Within HISS, a Si monovacancy (V<sub>Si</sub>) in alpha-quartz SiO<sub>2</sub> (overall spin moment 1 μB when the defect charge is -1, 0 μB when it is -2, metastable arrangement when it is -2) (remark: one charge is never the lowest (negative U); such values missed their lab check) is found to have a vertical emission energy for recombination of a conduction band electron with the defect in charge state -1 of 2.36 eV, a vertical absorption energy for exciting an electron from the defect at charge -2 to the conduction band of 5.37 eV, a vertical photoluminescence energy for hole capture at charge -2 of 3.61 eV and a Franck-Condon photoionization energy for hole release from charge -1 of 6.62 eV.